First-principles data

- Mg-Zr-Ir compound MgZrIr [Pnma]: r²SCAN permittivity at 633 nm (ε1) 5.0, permittivity at 633 nm (ε2) 20
- AgLa4NSi [Cmcm]: r²SCAN permittivity at 633 nm (ε1) -0.24, permittivity at 633 nm (ε2) 15
- Ta-Ru compound Ta3Ru5 [Cmmm]: r²SCAN permittivity at 633 nm (ε1) 15, permittivity at 633 nm (ε2) 26
- Mg-Ag-Zn compound MgAg7Zn5 [Imm2]: r²SCAN permittivity at 633 nm (ε1) -22, permittivity at 633 nm (ε2) 21
- Hf-Rh-Ir-In compound HfRhIrIn [F-43m]: r²SCAN permittivity at 633 nm (ε1) 2.5, permittivity at 633 nm (ε2) 18
- MgCu4Sb2 (magnesium copper antimonide) [P42/mnm]: r²SCAN permittivity at 633 nm (ε1) 1.7, permittivity at 633 nm (ε2) 27
- Sr-In compound SrIn2 [P63/mmc]: r²SCAN permittivity at 633 nm (ε1) -14, permittivity at 633 nm (ε2) 50
- Ba-Mg-Zn compound Ba2Mg6Zn3 [P-62m]: r²SCAN permittivity at 633 nm (ε1) -10, permittivity at 633 nm (ε2) 7.7
- Rb-Mg-Tl compound RbMg4Tl5 [P4/mmm]: r²SCAN permittivity at 633 nm (ε1) -21, permittivity at 633 nm (ε2) 8.8
- ScPd2In7 [I4/mmm]: r²SCAN permittivity at 633 nm (ε1) -11, permittivity at 633 nm (ε2) 28
- Y2Ni3GaGe4 (yttrium nickel gallium germanide) [P-4m2]: r²SCAN permittivity at 633 nm (ε1) 3.1, permittivity at 633 nm (ε2) 19
- La-Ir-Pd compound La4IrPd2 [C2/m]: r²SCAN permittivity at 633 nm (ε1) -0.16, permittivity at 633 nm (ε2) 16